clean Rh(111) surface, surface Rh atom (bonded to 9 Rh, and to Cl of the adsorbate; level with the adsorbate-free surface's top heavy atom; one of 3 alike) beside the adsorbed product of the step MoO2Cl2 → MoO2Cl* + Cl*, surface concentration Γ = 1.01 nm⁻² by r2SCAN+rVV10 (remark: the product may have lower forms) → shortest bond length Rh-Rh 2.62 Å, longest bond length Rh-Rh 2.76 Å, bond length Rh-Cl (to the adsorbate) 2.45 Å